Q: What does detailed balance with unit sticking on rev-vdW-DF2 give for Al(C2H5)2I adsorbate on the aluminum-terminated (001) face of θ-CuAl2 (remark: this method missed its lab check on binding energies)?
A: The log10 of the thermal desorption rate constant k_des in s⁻¹ at 200 °C is 1.3.

Q: What does detailed balance with unit sticking on r²SCAN+rVV10//rev-vdW-DF2 give for AlH3* on Al-terminated NiAl(100) (remark: the same calculation in rev-vdW-DF2 missed its lab check on binding energies)?
A: The log10 of the thermal desorption rate constant k_des in s⁻¹ at 200 °C is -16.6, the log10 of the thermal desorption rate constant k_des in s⁻¹ at 300 °C is -10.7 and the log10 of the thermal desorption rate constant k_des in s⁻¹ at 400 °C is -6.7.

Q: What does detailed balance with unit sticking on rev-vdW-DF2 give for Ir(acac)(CO)2 adsorbed on Ir(100) (acac: acetylacetonate) (remark: this method missed its lab check on binding energies)?
A: The log10 of the thermal desorption rate constant k_des in s⁻¹ at 200 °C is -17.8, the log10 of the thermal desorption rate constant k_des in s⁻¹ at 300 °C is -11.4 and the log10 of the thermal desorption rate constant k_des in s⁻¹ at 400 °C is -6.9.

Q: What does detailed balance with unit sticking on rev-vdW-DF2 give for SiFI3/ZrSi2(021) (c < a < b setting, Si-terminated) (remark: this method missed its lab check on binding energies; some starts fell apart, so it may be short-lived)?
A: The log10 of the thermal desorption rate constant k_des in s⁻¹ at 200 °C is 8.8, the log10 of the thermal desorption rate constant k_des in s⁻¹ at 300 °C is 10.1 and the log10 of the thermal desorption rate constant k_des in s⁻¹ at 400 °C is 11.1.